Computed values

DFT-HSE06 gives marcasite-type NiSe2 (001) (Pnnm) (film 3.6 angstroms in thickness) a VBM depth below vacuum of 5.4 eV.

DFT-HSE06 predicts that a sheet of SnAu2F8 has a VBM depth below vacuum of 10.4 eV.

HSE12s predicts that a sheet of Zr2Sn3Se10 (C2/m) (2 layers) has a VBM depth below vacuum of 6.5 eV.

DFT-HSE06 gives the (010) surface of Li2ZrO3 (Cmmm) (9.5 Å film) a VBM depth below vacuum of 7.0 eV.

DFT-HSE06 predicts that Ce_Th in a sheet of Th2S2SeH2 (12.5% Ce doping) (remark: doubtful) has a VBM depth below vacuum of 7.9 eV.

DFT (LDA) gives trigonal ordered In0.25Al0.75As (11-20) (P3m1) (film 8.2 angstroms in thickness) a VBM depth below vacuum of 5.5 eV.

HSEsol predicts that the (110) surface plane of stishovite (SiO2) (film 8.9 angstroms in thickness) has a VBM depth below vacuum of 9.0 eV. As measured, SiO2 (amorphous) has an ionisation energy of 9.4 eV.

DFT-HSE06 gives tetragonal Cu2ZnI4 (101) (I-42m) (film 21.3 angstroms in thickness) a VBM depth below vacuum of 6.2 eV.

DFT-HSE06 gives a sheet of monoclinic CaMnCl4 (P2/m) (thickness of 2 layers) a VBM depth below vacuum of 8.0 eV.

DFT-PBEsol gives rhombohedral LiInSe2 (10-10) (R-3m) (film 5.6 angstroms in thickness) a VBM depth below vacuum of 4.7 eV.

HSE12 gives rhombohedral MgMn2F6 (0001) (R-3) (film 5.1 angstroms in thickness) a VBM depth below vacuum of 8.4 eV.

DFT-HSE06 predicts that the (11-20) surface of BaIrGaO6 (P312) (7.8 Å film) has a VBM depth below vacuum of 6.9 eV.